Computed values

Al2Mo2Ti [#127], -2.4% biaxial strain in the (110) plane by PET-OMat-S (machine-learned potential) → atomic volume 15.2 A^3/atom
Br6K2Te [#87] by LDA (remark: doubtful) → harmonic mean of the directional hole effective masses 2.176 mₑ
AgC2Li [#187] by r2SCAN → modulus of rigidity (Hill average) 19.21 GPa, aggregate Young's modulus Y (VRH) 50.34 GPa, elastic stiffness c11 37.08 GPa, elastic stiffness c12 21.81 GPa, elastic stiffness c13 3.82 GPa
BiO6Pb3 [#148] by BLYP → density of states within about 0.2 eV of the Fermi energy 0.232 states/eV per atom